Computed values

OH-terminated α-quartz SiO2(0001) (geminal silanols, 9.7 OH/nm²), etch step (*O)SiCl3 + HCl(g) → *OH + SiCl4(g) (HCl breaking the last Si-O back bond; once the site has reacted with 1 HCl), 1.44 nm² supercell
functional: r2SCAN+rVV10
top of the slab's occupied states relative to vacuum at the end of the step, with any evolved gas removed: -8.12 eV
slab LUMO energy vs. vacuum after reaction, with any gas-phase product removed: -1.89 eV
change in perpendicular dipole moment per cell from the starting surface to the end of the step (positive towards the vacuum, any evolved gas removed): -0.12 e Å